Computed values

PET-OMAD-S (machine-learned potential) run on In6AlAs7 (I-4m2) finished: bulk modulus = 55 GPa
MACE-MPA-0 (machine-learned potential) run on Ti3Hf2C2N3 (Imm2), (001) biaxial strain, ε = +1% finished: energy relative to the unstrained cell = 3.842 meV/atom, mean in-plane stress, positive in tension = 5.635 GPa
PBEsol run on hafnium copper zinc silicide Hf2CuZnSi4 (P-4m2) finished: computed band gap = 0.00 eV
PET-OMAD-S (machine-learned potential) run on Sc2AlN3 (C2/m) finished: bulk modulus = 215 GPa
BLYP run on hafnium tungsten nitride HfWN2 (P-3m1) finished: density of states within about 0.2 eV of the Fermi level = 0.217 states/eV per atom, mean Fermi velocity = 4.271 10⁵ m/s
PBE run on Mg4SnGeSi2N8 (P1) finished: volume = 11.9 Å³/atom
MS2 run on hafnium tin oxide HfSnO4 (I4_1/a), at 8 GPa finished: electron effective mass = 0.39 m_e
r2SCAN run on rubidium magnesium iron fluoride Rb2MgFeF6 (R-3m) finished: computed gap between filled and empty bands at the mesh's k-points, which can be wider than the band gap (0 if under 0.1 eV) = 0.98 eV